r2SCAN+rVV10 gives TiI4 adsorbed on a full inhibitor layer of butanethiol (bound by BuSH → C4H9S* + ½ H2; 6.1 per nm²) on pristine Cu(111) (1.48 nm² cell) a closest approach of the molecule's I to any inhibitor H atom of 3.27 angstrom, a precursor Ti height relative to the top of the undisturbed layer (highest heavy atom) of 4.2 angstrom and a net QTAIM (Bader) charge of the adsorbed species of -0.28 e.

r2SCAN+rVV10 gives TiI4 adsorbed on a full inhibitor layer of butanethiol (bound by BuSH → C4H9S* + ½ H2; 5.7 per nm²), less one molecule per cell, on pristine Ru(0001) (1.57 nm² cell) (remark: the adsorbed precursor is ionized, so this holds only at about one per cell) a closest approach of the molecule's I to any inhibitor H atom of 2.97 angstrom, a precursor Ti height relative to the top of the undisturbed layer (highest heavy atom) of 1.0 angstrom and a net QTAIM (Bader) charge of the adsorbed species of -0.51 e.